Simulation summary

1. Sc2TiN3 [I4/mmm, #139]: r2SCAN meta-GGA total magnetic moment per atom 0.00 μB per atom
2. Nb2CN [P-6m2, #187]: r²SCAN+rVV10 total magnetic moment per atom 0.04 μB per atom
3. CdZnGe2O6 [R-3, #148]: HSE06 hybrid DFT total magnetic moment per atom 0.00 μB per atom
4. LiYSbAs [P4/nmm, #129]: r2SCAN meta-GGA total magnetic moment per atom 0.00 μB per atom